{"compound": "freestanding (001)-oriented ZrO2 thin film 6 cation layers thick, cut from the ferroelectric orthorhombic Pca2_1 phase", "system": "2 × (2 F in place of one O) on each side of the 27 Å² cell, polar c-axis, sides named by the as-cut polarization direction", "method": "r²SCAN+rVV10", "remark": "not checked against measurements; the film left that phase as it relaxed, and what it became depends on the search; rough, as the bare film leaves this phase", "reaction energy relative to the bare film per O replaced by 2 F, consuming HF and releasing H2O (negative if favorable) [eV]": -2.754}
{"compound": "NiSi", "space_group": "Pnma", "system": "MnP-type phase, cell edges b < a < c, stretched along [010] with zero transverse and shear stresses", "method": "DFT (r2SCAN)", "transverse strain ε_[100] under an applied tensile strain of 12.5% [%]": -3.4, "transverse strain ε_[100] under an applied tensile strain of 15% [%]": -3.4, "transverse strain ε_[100] under an applied tensile strain of 15.8% [%]": -3.5, "transverse strain ε_[100] under an applied tensile strain of 16.6% [%]": -3.5, "transverse strain ε_[100] under an applied tensile strain of 17.5% [%]": -3.5, "transverse strain ε_[100] under an applied tensile strain of 18.1% [%]": -3.5}
{"compound": "the aqueous cleavage of the Ge-S bond of Ge(OH)3-SGeH3 (a cluster model of sulfur-passivated germanium) by water", "system": "3 further explicit waters, in pure water, associative path", "method": "B3LYP-D4/C-PCM", "remark": "this method missed its lab check", "Gibbs energy change at 25 °C on going from the structure at the foot of the ωB97M-V barrier to the one at its top [kJ/mol]": 95.7}
{"compound": "hydroxylated α-quartz SiO2(0001) (9.7 geminal silanols/nm²)", "system": "ordered monolayer of the silanetriol C12H12O3Si (O-H* + R-Si(OH)3 → O-Si(OH)2R* + H2O, R = biphenyl-4-yl), molecular coverage 3.25 nm⁻², 2 per periodic cell", "method": "r²SCAN+rVV10 on rev-vdW-DF2 geometries", "remark": "this kind of calculation missed its lab check; such changes were mostly too negative; the silanes aren't cross-linked", "work function shift relative to the uncoated surface, from the vacuum potential step in the absence of band bending [eV]": -1.04}